Calculated properties

crystal	system	method	remark	isotropic part of the ¹¹⁵In hyperfine tensor [MHz]	smallest-magnitude principal value of the ¹¹⁵In hyperfine tensor [MHz]	¹¹⁵In HFCC (intermediate-magnitude principal component) [MHz]	principal hyperfine parameter A_ii of ¹¹⁵In (largest in magnitude) [MHz]
a-InGaZnO4 (low density, 4.75 g/cc)	In atom (neighbours O at 2.10, 2.11, 2.28, 2.29 and 2.32 Å; H at 1.90 Å; nearest metal In at 3.00 Å; 1.9 Å from the defect) at an O vacancy holding one H (charge 0; as H on metal; the missing O was bonded to 2 In and 1 Zn; nearest metals In at 1.6 Å, Zn at 2.4 Å, In at 2.4 Å, Ga at 3.0 Å and In at 3.7 Å)	HSE06 on r2SCAN geometries	not checked against measurements; a learned potential made the glass; it may ionize in a larger cell; this method's Ga and In couplings were 30 to 70% too small in two measured radicals; the isotropic part lacks core polarization; this form is never the stable one in HSE06	747	720	722	798